Computed values

Formula; System; Theory; Remark; Result
gas-phase silylation Rh(EtCp)(chd) + SiH4 → Rh(SiH3)(chd) + EtCpH; EtCpH: 1-ethylcyclopentadiene, chd: 1,3-cyclohexadiene; ωB97X-D3(BJ); -; "entropy of the singlet transition state for step 2 of 2 relative to the separated reactants at 298 K and 1 bar -145.9 J/(mol K); zero-point correction to the barrier measured from the separated reactants for step 2 of 2 on the singlet pathway 1.6 kJ mol⁻¹"
formation of RhH(SiH₃)Cl(PF₃) from RhCl(PF₃) and SiH₄ by gas-phase oxidative addition; -; ωB97X-D3(BJ); -; "transition-state entropy at 298 K and 1 bar (relative to the separated reactants, triplet path, step 2 of 2) -124.9 J/(mol K); zero-point contribution to the transition-state enthalpy (relative to the separated reactants, triplet path, step 2 of 2) -2.2 kJ/mol"
formation of CoH₂(CH₂CHCH₂)(CO)₂ from Co(CH₂CHCH₂)(CO)₂ and H₂ by gas-phase oxidative addition; -; ωB97X-D3(BJ); -; "entropy of the singlet transition state for step 2 of 2 relative to the separated reactants at 298 K and 1 bar -122.9 J/(mol K); zero-point correction to the barrier measured from the separated reactants for step 2 of 2 on the singlet pathway 14.3 kJ mol⁻¹"
homogeneous gas reaction in which RhCl₃ and Al(C₂H₅)₃ swap ligands to yield Rh(C₂H₅)Cl₂ and Al(C₂H₅)₂Cl; -; ωB97X-D3(BJ); a ground state's spin is unsure; "entropy of the singlet transition state for step 2 of 2 relative to the separated reactants at 298 K and 1 bar -207.4 J/(mol K); zero-point correction to the barrier measured from the separated reactants for step 2 of 2 on the singlet pathway 9.2 kJ mol⁻¹"
gas-phase silylation Ir(acac)(cod) + SiH4 → Ir(SiH3)(cod) + Hacac; Hacac: acetylacetone (enol), acac: acetylacetonate, cod: 1,5-cyclooctadiene; ωB97X-D3(BJ); -; "entropy of the singlet transition state for step 1 of 2 relative to the separated reactants at 298 K and 1 bar -147.3 J/(mol K); zero-point correction to the barrier measured from the separated reactants for step 1 of 2 on the singlet pathway 6.8 kJ mol⁻¹"
homogeneous gas reaction in which RuCl₄ and BH₃ swap ligands to yield RuHCl₃ and BH₂Cl; -; ωB97X-D3(BJ); a ground state's spin is unsure; "entropy of the singlet transition state for step 2 of 2 relative to the separated reactants at 298 K and 1 bar -150.0 J/(mol K); zero-point correction to the barrier measured from the separated reactants for step 2 of 2 on the singlet pathway 13.3 kJ mol⁻¹"
gas-phase ligand exchange Ti(N(CH3)2)3Cp + AlH3 → TiH(N(CH3)2)2Cp + AlH2(N(CH3)2); -; ωB97X-D3(BJ); -; "transition-state entropy at 298 K and 1 bar (relative to the separated reactants, singlet path) -189.0 J/(mol K); zero-point contribution to the transition-state enthalpy (relative to the separated reactants, singlet path) 17.6 kJ/mol"
homogeneous gas reaction in which TiCl₄ and Al(C₂H₅)₃ swap ligands to yield Ti(C₂H₅)Cl₃ and Al(C₂H₅)₂Cl; -; ωB97X-D3(BJ); -; "entropy of the singlet transition state for step 2 of 2 relative to the separated reactants at 298 K and 1 bar -181.2 J/(mol K); zero-point correction to the barrier measured from the separated reactants for step 2 of 2 on the singlet pathway 5.5 kJ mol⁻¹"
formation of CoH₂(CO)₃ from Co(CO)₃ and H₂ by gas-phase oxidative addition; -; ωB97X-D3(BJ); -; "transition-state entropy at 298 K and 1 bar (relative to the separated reactants, doublet path, step 2 of 2) -113.4 J/(mol K); zero-point contribution to the transition-state enthalpy (relative to the separated reactants, doublet path, step 2 of 2) 8.7 kJ/mol"
gas-phase reaction RuCp2 + SiH(OSiH3)3 → RuHCp + Si(OSiH3)3(cyclo[CHCHCHCHCH]); "second reactant: a molecular model of a hydride; surface modeled: silica"; ωB97X-D3(BJ); -; "entropy of the singlet transition state for step 2 of 2 relative to the separated reactants at 298 K and 1 bar -201.0 J/(mol K); zero-point correction to the barrier measured from the separated reactants for step 2 of 2 on the singlet pathway 2.3 kJ mol⁻¹"
homogeneous gas reaction in which RhCl(CO)₂ and Si₂H₆ swap ligands to yield RhH(CO)₂ and SiH₃SiH₂Cl; -; ωB97X-D3(BJ); -; "entropy of the singlet transition state for step 2 of 2 relative to the separated reactants at 298 K and 1 bar -175.1 J/(mol K); zero-point correction to the barrier measured from the separated reactants for step 2 of 2 on the singlet pathway 5.5 kJ mol⁻¹"
homogeneous gas reaction in which VOCl₃ and BH₃ swap ligands to yield VH(O)Cl₂ and BH₂Cl; -; ωB97X-D3(BJ); -; "entropy of the singlet transition state for step 2 of 2 relative to the separated reactants at 298 K and 1 bar -149.8 J/(mol K); zero-point correction to the barrier measured from the separated reactants for step 2 of 2 on the singlet pathway 13.6 kJ mol⁻¹"
formation of Hf(SiH₂F)F₃ from HfF₄ and SiH₂ via gas-phase insertion; -; ωB97X-D3(BJ); -; "entropy of the singlet transition state for step 2 of 2 relative to the separated reactants at 298 K and 1 bar -146.0 J/(mol K); zero-point correction to the barrier measured from the separated reactants for step 2 of 2 on the singlet pathway 14.9 kJ mol⁻¹"
homogeneous gas reaction in which TiBr₄ and Al(CH₃)₃ swap ligands to yield Ti(CH₃)Br₃ and Al(CH₃)₂Br; -; ωB97X-D3(BJ); -; "entropy of the singlet transition state for step 2 of 2 relative to the separated reactants at 298 K and 1 bar -173.3 J/(mol K); zero-point correction to the barrier measured from the separated reactants for step 2 of 2 on the singlet pathway 5.3 kJ mol⁻¹"
the gas-phase addition WOCl4 + BCl3 → W(BCl2O)Cl5; -; ωB97X-D3(BJ); -; "entropy of the singlet transition state for step 2 of 2 relative to the separated reactants at 298 K and 1 bar -180.2 J/(mol K); zero-point correction to the barrier measured from the separated reactants for step 2 of 2 on the singlet pathway 2.7 kJ mol⁻¹"
formation of PtH₂(CH₃)₂(CO) from Pt(CH₃)₂(CO) and H₂ by gas-phase oxidative addition; -; ωB97X-D3(BJ); -; "transition-state entropy at 298 K and 1 bar (relative to the separated reactants, triplet path, step 1 of 2) -79.0 J/(mol K); zero-point contribution to the transition-state enthalpy (relative to the separated reactants, triplet path, step 1 of 2) -1.4 kJ/mol"